Nb2CaO4 (space group Pbcm)
functional: r²SCAN
IR intensity of the strongest mode: 613 km/mol per formula unit
total integrated infrared absorption intensity per unit volume: 36.94 km/mol per Å³
relative contribution of the strongest band to the total infrared intensity: 19 %
maximum zone-center phonon frequency without the nonanalytic correction: 708 cm-1

petedunnite (CaZnSi2O6) (space group C2/c)
functional: r²SCAN
IR intensity of the strongest mode: 1070 km/mol per formula unit
total integrated infrared absorption intensity per unit volume: 63.60 km/mol per Å³
relative contribution of the strongest band to the total infrared intensity: 15 %
maximum zone-center phonon frequency without the nonanalytic correction: 1051 cm-1